DFT results

With r²SCAN+rVV10, we obtain for AgSn2TeS3 (R-3m) a band centre from the valence band top (filled shells, Te 5s) of -11.09 eV, an electrons per atom (filled shells, Te 5p) of 4.3, a band centre from the valence band top (filled shells, Te 5p) of -2.44 eV, an electrons per atom (filled shells, S 3p) of 4.7 and a band centre from the valence band top (filled shells, S 3p) of -3.42 eV.

With DFT-r2SCAN, we obtain for AuMgLaP<sub>2</sub> (P3m1) a band centre from the valence band top (filled shells, P 3p) of -3.07 eV.

With r²SCAN+rVV10, we obtain for CdIn2Te2Se2 (P1) a band centre from the valence band top (filled shells, Te 5s) of -10.58 eV, an electrons per atom (filled shells, Te 5p) of 4.5, a band centre from the valence band top (filled shells, Te 5p) of -1.94 eV, an electrons per atom (filled shells, Se 4p) of 4.7 and a band centre from the valence band top (filled shells, Se 4p) of -2.35 eV.

Calculations on UCr<sub>2</sub>Cs<sub>2</sub>Se<sub>6</sub> (C2/m) with r²SCAN+rVV10 yield a band centre from the valence band top (filled shells, U 5f) of -0.63 eV, an electrons per atom (filled shells, Se 4p) of 4.7 and a band centre from the valence band top (filled shells, Se 4p) of -2.71 eV.

With r²SCAN+rVV10, we obtain for BaCeAgSeS2 (Cmcm) a band centre from the valence band top (filled shells, Ce 4f) of -0.28 eV, an electrons per atom (filled shells, Se 4p) of 4.9, a band centre from the valence band top (filled shells, Se 4p) of -3.41 eV, an electrons per atom (filled shells, S 3p) of 4.9 and a band centre from the valence band top (filled shells, S 3p) of -3.07 eV.

With r²SCAN+rVV10, we obtain for Tl2HgTcCl8 (No. 2) a band centre from the valence band top (filled shells, Tc 4d) of -2.94 eV, an electrons per atom (filled shells, Cl 3p) of 5.4 and a band centre from the valence band top (filled shells, Cl 3p) of -2.32 eV.

With r²SCAN+rVV10, we obtain for Pa<sub>2</sub>Na<sub>3</sub>KSe<sub>6</sub> (C2/m) a band centre from the valence band top (filled shells, Se 4p) of -2.83 eV.

With DFT-r2SCAN, we obtain for GaIn<sub>2</sub>Cu<sub>3</sub>Se<sub>6</sub> (C2) a band centre from the valence band top (filled shells, Ga 4s) of -7.78 eV, an electrons per atom (filled shells, Ga 4p) of 1.7, an electrons per atom (filled shells, Se 4p) of 4.6 and a band centre from the valence band top (filled shells, Se 4p) of -3.74 eV.

Calculations on CdCeRbSe<sub>3</sub> (Cmcm) with r²SCAN+rVV10 yield a band centre from the valence band top (filled shells, Cd 4d) of -9.29 eV, an electrons per atom (filled shells, Se 4p) of 4.9 and a band centre from the valence band top (filled shells, Se 4p) of -2.74 eV.

Calculations on MgLuRbTe<sub>3</sub> (P2<sub>1</sub>/m) with r²SCAN+rVV10 yield a band centre from the valence band top (filled shells, Te 5s) of -10.27 eV, an electrons per atom (filled shells, Te 5p) of 4.9 and a band centre from the valence band top (filled shells, Te 5p) of -1.80 eV.

Calculations on GaBeCsI<sub>4</sub> (P2<sub>1</sub>/m) with r²SCAN+rVV10 yield a band centre from the valence band top (filled shells, I 5p) of -1.77 eV.

With DFT-r2SCAN, we obtain for wurtz-kesterite SnZnLi<sub>2</sub>S<sub>4</sub> a band centre from the valence band top (filled shells, S 3p) of -1.72 eV.